| Formula | Functional | log10 of the specific contact resistivity in Ω·cm² |
|---|---|---|
| As for Si in plane 4 (site 4, with 4 Si as neighbours) at a contact of amorphous Ti0.50Si0.50 on Si, sample 9 | a tunnelling model on r2SCAN (VASP, relaxed, k points: 4) | -9.47 |